{"compound": "PdTe2", "space_group": "P-3m1", "method": "HISS", "electronic density of states near the Fermi level (within about 0.4 eV) [states/eV per atom]": 0.364}
{"compound": "rhombohedral MoTa4S3Se7", "space_group": "R3m, #160", "system": "V_Se^0 (site 6 of 7), 45-atom host supercell, chemical potentials taken from the elemental phases", "method": "PET-OMat-S (machine-learned potential)", "remark": "doubtful: it includes the strain energy of another functional's geometry", "defect formation enthalpy ΔH_f [eV]": 3.1}
{"compound": "orthorhombic TiNaCsO3", "space_group": "Cmcm, #63", "method": "DD-RSH-CAM", "calculated maximum bandgap in the neighbourhood of the Fermi energy [eV]": 7.288, "calculated E_LUMO − E_HOMO [eV]": 7.288}
{"compound": "tetragonal ordered Ir3In0.5Al0.5", "space_group": "P4/mmm, #123", "method": "DFT-HSE06", "electronic density of states near the Fermi level (within about 0.4 eV) [states/eV per atom]": 0.704}